formula & symmetry & method & result \\
\hline
SrSbS2F & P4/nmm & r2SCAN+rVV10 & ⟨q_Bader⟩(Sr) 1.63 e; ⟨q_Bader⟩(Sb) 1.26 e; ⟨q_Bader⟩(S) -1.02 e; ⟨q_Bader⟩(F) -0.85 e \\
C5H11NO2S & P21 & r2SCAN+rVV10 & ⟨q_Bader⟩(C) 0.37 e; ⟨q_Bader⟩(H) 0.18 e; ⟨q_Bader⟩(O) -1.28 e; ⟨q_Bader⟩(N) -1.18 e; ⟨q_Bader⟩(S) -0.04 e \\